Crystal  Case  Method  Remark  Result
barium-doped Hf$_{0.5}$Zr$_{0.5}$O$_2$ in the polar Pca2_1 phase, Ba on 3.12% of cation sites with compensating V_O on 1.56% of O sites  (001) film at +1% biaxial strain, one quasi-random Zr16Hf15BaO63 cell  DFT-PBEsol  not checked against measurements  mean strain-clamped static permittivity, electronic plus ionic 25.9; static dielectric constant normal to the film at fixed strain 26.7; mean optical dielectric constant 5.30; ε$_{aa}$(0) at fixed strain, a being the long axis 22.7; constant-strain static dielectric constant, b-axis component 28.2; κ along the polar axis c (static, fixed strain) 26.7
Ir on Pt's site beside a vacancy of S in free-standing monolayer 1T-PtS2  -  r2SCAN+rVV10  not checked against measurements  formation energy when neutral (from fcc Ir, fcc Pt and α-S) 2.51 eV
gaseous Pd(O2CH)2  name: bis(formato)palladium  B2GP-PLYP-D3(BJ)//ωB97X-D3(BJ)  not checked against measurements  VIE 10.10 eV; adiabatic ionization potential 10.03 eV; E(neutral) − E(anion) with both at the neutral equilibrium geometry 1.42 eV; EA_adiab 2.57 eV; E(neutral) − E(anion) at the anion's equilibrium geometry 3.95 eV
H/Si(100)-(2×1) at 1 ML coverage (one H on each dimerized Si)  band of the skeletal bend at CH bonded to two C and Ru (mixed with the antisymmetric Ru-C stretch of CH bonded to two C and Ru; 2 modes per cell) at the reacting site after the step Si-H* + RuCp2 → Si-Ru(C5H5)* + CpH, 1.2 nm² cell  DFT-PBEsol  not checked against measurements; the product may have lower forms  IR intensity per cell with the field normal to the surface 1.2 km/mol
fivefold-coordinated site on ScF$_3$(100)  reaction Sc(Me2amd)2* + F* → Sc vacancy + ScF(Me2amd)2(g) (Me2amd = N,N'-dimethylacetamidinate) at a top Sc atom (originally bonded to 5 F), 1.62 nm² cell  HSE06-D3(BJ)//r2SCAN+rVV10  not checked against measurements; a state may be metastable; crowded by its periodic images; the vacancy's form may be peculiar to r2SCAN+rVV10  energy change on desorption of the etch product 4.90 eV
reaction RuO(chd)* → Ru(chd)* + O* on Ru(10-15)  chd: 1,3-cyclohexadiene  optB88-vdW//rev-vdW-DF2  this method puts whole depositions too far uphill  reaction energy with each species adsorbed separately -0.52 eV
gas-phase dissociative ionization e⁻ + AlEtCl → AlCl⁺ + C2H5 + 2 e⁻  -  ωB97M-V//ωB97X-D3(BJ)  not checked against measurements  thermochemical threshold at 0 K 10.38 eV
Rh(111) (clean surface)  B atom (in B2H5; bonded to 3 H and B, and to 2 Rh of the surface; one of 2 alike) of reacted B2H6 (split into B2H5 (on Rh) and H (on Rh)), coverage 1.01 per nm²  PBEsol ΔSCF on r2SCAN+rVV10 geometries  not checked against measurements; other products may be lower  B 1s core-level shift relative to B bonded to 4 H and one B in gas-phase B$_2$H$_6$ after adding the work function of the adsorbate-free surface -2.53 eV